compound & symmetry & case & theory & result \\
\hline
SiO2 & Pna21 & -0.8% uniaxial strain along [001] & non-SCC DFTB (tight binding) & energy relative to the unstrained cell 0.205 meV/atom; uniaxial stress, positive in tension -0.585 GPa \\
GaAlN$_{2}$ & P3m1, No. 156 & ε$_{biax}$ = +3% in the (0001) plane, all other strains zero & DFT-PBEsol & energy relative to the unstrained cell 28.08 meV/atom; mean in-plane stress, positive in tension 13.02 GPa \\